Calculated properties

YGaSe3 (Cmc2_1) was studied in HSE06+D3, where its magnetic moment equals 0.00 μB per atom. CuCrF6 (P-1) was studied in HSE06, where its computed band gap equals 3.10 eV.